formula & symmetry & case & method & result \\
\hline
SrAlBr6 & #225 & - & GGA-PBEsol & electronic DOS in a window of about ±0.2 eV centered on the Fermi energy 1.087 states/eV per atom \\
BaMn2Sn2 & I4/mmm & - & r2SCAN-L & electronic DOS in a window of about ±0.2 eV centered on the Fermi energy 0.327 states/eV per atom; maximum local spin moment 3.727 μ_B \\
Fe4Co4N & #139 & [110], [001] shear strain component = +3.6% & LDA & electronic DOS in a window of about ±0.2 eV centered on the Fermi energy 1.027 states/eV per atom; spin polarisation near the Fermi level -50.74 %; maximum local spin moment 2.190 μ_B \\
Co2AgCuAl6 & #156 & under 3 GPa & GGA-PBEsol & electronic DOS in a window of about ±0.2 eV centered on the Fermi energy 0.364 states/eV per atom \\
Ga4AlN2As3 & #160 & - & HSE06 & electronic DOS in a window of about ±0.2 eV centered on the Fermi energy 0.048 states/eV per atom \\
MnCu4Hg5 & #123 & - & rSCAN & electronic DOS in a window of about ±0.2 eV centered on the Fermi energy 0.293 states/eV per atom; maximum local spin moment 4.039 μ_B \\
Pt3Se & #63 & - & vdW-DF2 & electronic DOS in a window of about ±0.2 eV centered on the Fermi energy 0.713 states/eV per atom \\
Au2NiSn & R3m & - & r2SCAN+SOC & electronic DOS in a window of about ±0.2 eV centered on the Fermi energy 0.529 states/eV per atom; mean magnitude of the group velocity on the Fermi surface 6.366 10⁵ m/s \\
AgCo2SbTe4 & I-42m & - & LDA & electronic DOS in a window of about ±0.2 eV centered on the Fermi energy 0.846 states/eV per atom \\
Au2AgSn4 & R-3m & - & MS-PBEl & electronic DOS in a window of about ±0.2 eV centered on the Fermi energy 0.393 states/eV per atom \\
NpN2 & #225 & - & rMS-RPBEl & electronic DOS in a window of about ±0.2 eV centered on the Fermi energy 1.215 states/eV per atom; mean magnitude of the group velocity on the Fermi surface 1.111 10⁵ m/s; spin polarisation near the Fermi level 99.55 %; maximum local spin moment 1.303 μ_B \\
CS2 & #194 & under 1.5 GPa & r2SCAN+D3(BJ) & electronic DOS in a window of about ±0.2 eV centered on the Fermi energy 0.583 states/eV per atom; relative enthalpy ΔH vs. the Pnma polymorph 1452 meV atom⁻¹ \\
Sc2Pd3Ag & #99 & under biaxial strain of +2% in the (001) plane & GGA-PBEsol & electronic DOS in a window of about ±0.2 eV centered on the Fermi energy 0.607 states/eV per atom; strain energy 6.278 meV atom⁻¹; average in-plane normal stress (+ tensile, − compressive) 3.065 GPa \\
WRu6 & C2/m & on the lattice of WMo6 & r²SCAN & electronic DOS in a window of about ±0.2 eV centered on the Fermi energy 1.090 states/eV per atom \\
ordered Hf3Sn0.5Si0.5 & #200 & at the lattice parameters of Hf6WSi & MS-PBEl & electronic DOS in a window of about ±0.2 eV centered on the Fermi energy 1.109 states/eV per atom \\
Ir3Pt4Cu & #123 & at the lattice parameters of Co3Pt4Cu & GGA-PBEsol & electronic DOS in a window of about ±0.2 eV centered on the Fermi energy 1.190 states/eV per atom; G_VRH 170.5 GPa; Hill-averaged Young's modulus 455.7 GPa; elastic constant C11 679.6 GPa; elastic constant C12 329.7 GPa; elastic constant C13 395.6 GPa \\